## Cs4SeTe (P4/mmm)
r2SCAN results
E_form: -1.26 eV atom⁻¹

## AuPt2 (P-3m1, no. 164)
LAK results
E_form: 0.04 eV atom⁻¹

## Sc2VAlN (P4/mmm, no. 123)
LDA results
E_form: -1.07 eV atom⁻¹

## InGeS3 (C2/m)
r2SCAN+D3(BJ) results
E_form: -0.56 eV atom⁻¹